[DFT-HSE06] monoclinic Bi2Sb2TeSe5 (P2/m): computed Eg^dir = 0.71 eV
[DFT-r2SCAN] orthorhombic LaIrO3 (Pnma): E_f = -2.23 eV/atom
[DFT-r2SCAN] rhombohedral Lu21In6HfN28 (R-3): volume per atom = 13.1 Å^3/atom
[DFT-r2SCAN] CuHg2GaS4 (I-42m), neutral Cu vacancy: total magnetic moment change ΔM upon vacancy formation = 0.00 μB
[the study of adsorption in HSE06 (starting from r2SCAN's structures)] rhombohedral TaPt12Sn3 (0001) surface (R-3m): H adsorption energy (HSE06) = -0.92 eV, S adsorption energy (HSE06) = -1.17 eV, ΔΔE_ads(H − S) from HSE06 hybrid DFT = 0.26 eV
[DFT-r2SCAN] tetragonal B4As3P (102) surface (I-42m): surface formation energy = 1.70 J/m2
[r2SCAN+U+rVV10] tetragonal TiNbV2O9F (P4/n): E_f = -2.75 eV/atom
[DFT-r2SCAN] tetragonal CoRh2Zn (P4/mmm): bulk modulus K = 201 GPa
[DFT-r2SCAN] tetragonal LiMgAl2 (I4/mmm): shear modulus G = 36 GPa, Young modulus = 88 GPa
[DFT-PBEsol] rhombohedral Sc2Zr10Ga4C7Br (R-3m): E_f = -0.88 eV/atom
[r2SCAN+rVV10] tetragonal NaTlTe2 (I-42d): volume per atom = 38.7 Å^3/atom
[DFT-r2SCAN] hexagonal YCuSb (P63/mmc): E_f = -0.87 eV/atom